Computed values

formula & space group & case & experiment & theory & result \\
\hline
orthorhombic barium lanthanum silicide (Ba$_3$LaSi$_4$) & #25 & - & - & r²SCAN & mass per unit volume 4.58 g/cc; energy relative to competing phases 63 meV/atom; cohesive energy per atom 4.14 eV atom⁻¹; density of states at the Fermi energy 0.50 per eV per atom \\
antifluorite dilithium sulfide & #225 & - & bulk modulus = 52 GPa & r²SCAN & bulk modulus B$_0$ 42 GPa \\
trigonal sodium calcium lanthanum nitride (Na$_3$CaLaN) & #156 & - & - & vdW-DF-cx & cell volume per atom 29.8 Å3/atom \\
orthorhombic Al$_2$ZnAs$_2$Te & #36 & - & - & r2SCAN+rVV10 & mass per unit volume 4.49 g/cc; cohesive energy per atom 3.51 eV atom⁻¹ \\
hexagonal magnesium potassium phosphate (KMgPO$_4$) & #173 & - & - & PBEsol & G-modulus 20 GPa; Young's modulus of elasticity 51 GPa \\
rhombohedral Ge$_2$Te$_3$ & #148 & - & - & r2SCAN+rVV10 & mass per unit volume 5.23 g/cc; energy relative to competing phases 28 meV/atom; cohesive energy per atom 3.15 eV atom⁻¹ \\
InAl3Bi4 & I-42m & - & - & r²SCAN & mass per unit volume 6.35 g/cc; energy relative to competing phases 3 meV/atom; cohesive energy per atom 2.81 eV atom⁻¹; density of states at the Fermi energy 0.00 per eV per atom \\
LuYCo4 & P-3m1 & (10-12) surface & - & r²SCAN & workfunction 3.05 eV \\
trigonal magnesium silver boride (Mg$_2$AgB$_3$) & #164 & - & - & r²SCAN & bulk modulus B$_0$ 118 GPa \\
hexagonal barium beryllium germanide (BaBeGe) & #194 & - & - & r²SCAN & cell volume per atom 24.9 Å3/atom \\
PtSiP4 & P21/c & (001) surface & - & r²SCAN & surface energy per unit area 1.05 J/m² \\
rhombohedral Sn$_6$Co$_4$Te$_3$S$_3$ & #148 & - & - & r²SCAN & cell volume per atom 21.5 Å3/atom \\
VOF & I4/m & - & - & r2SCAN+U & largest local moment 1.52 μB; magnetization 0.57 T; ferromagnetic stabilization energy relative to the lowest competing magnetic order 2 meV per magnetic atom \\
RbLuZnF6 & Pnma & - & - & PBE0 & calculated smallest valence-to-conduction band separation at the same k-point 8.08 eV; mass per unit volume 5.02 g/cc; energy relative to competing phases 8 meV/atom \\
GaAlSb2 & P-4m2 & - & - & r2SCAN+rVV10 & calculated E$_P$ at the smallest direct gap 8.83 eV \\
tetragonal Hg$_2$SiSe$_4$ & #82 & - & - & HSE06 & calculated smallest valence-to-conduction band separation at the same k-point 1.73 eV \\
orthorhombic GaIn$_2$ZnMg$_2$As$_3$Se$_3$ & #25 & - & - & r²SCAN & formation energy from the elements -0.79 eV atom⁻¹ \\
monoclinic intermetallic TiNb$_2$ & #11 & spin-orbit: if heavy & TiNb2 (Im-3m): superconducting temperature = 9.3 K & isotropic Eliashberg theory in r2SCAN & superconducting critical temperature T$_c$ from the isotropic Eliashberg equations 13.5 K \\
trigonal BeHfBC & #164 & - & - & r²SCAN & formation energy from the elements -0.70 eV atom⁻¹ \\
orthorhombic barium lutetium zinc oxide (BaLu$_2$ZnO$_5$) & #62 & - & - & r²SCAN & mass per unit volume 8.80 g/cc; energy relative to competing phases 7 meV/atom; cohesive energy per atom 6.07 eV atom⁻¹ \\
SrLaTiTaO4N2 & P1 & - & - & r²SCAN & net magnetization 0.00 Bohr magnetons per atom \\
orthorhombic indium antimonate (InSbO$_4$) & #65 & - & - & r2SCAN+rVV10 with independent particles and HSE06's gap, at 589 nm & birefringence at 589 nm (if below the direct band gap) 0.101; sub-direct-gap refractive index n(589 nm) 2.00 \\
tetragonal tantalum oxide (Ta$_3$O$_2$) & #123 & - & - & r2SCAN, intrinsic part, bands filled at 300 K & spin-Hall conductivity (SHC) at the r²SCAN level -125 ħ/e S/cm; unconventional spin Hall conductivity (r²SCAN, spin polarisation along the spin flow) 56 ħ/e S/cm \\
orthorhombic lanthanum bismuth oxide (La$_2$BiO$_2$) & #64 & temperature: 300, bands: hse06, doping: 20 & - & r2SCAN's bands fitted to HSE06's (with spin-orbit coupling) & bandgap of the input band structure (HSE06 with spin-orbit coupling, negative if the bands overlap) 0.31 eV \\